First-principles data

| crystal | symmetry | theory | electrons per atom (filled shells, Mn 3d) | band centre from the Fermi level (filled shells, Mn 3d) [eV] | electrons per atom (filled shells, Ti 3d) | band centre from the Fermi level (filled shells, Ti 3d) [eV] | electrons per atom (filled shells, Sb 5s) | band centre from the Fermi level (filled shells, Sb 5s) [eV] |
|---|---|---|---|---|---|---|---|---|
| cubic Mn$_2$TiSb | No. 225 | r²SCAN | 5.8 | -2.69 | 3.1 | -1.76 | 1.5 | -11.20 |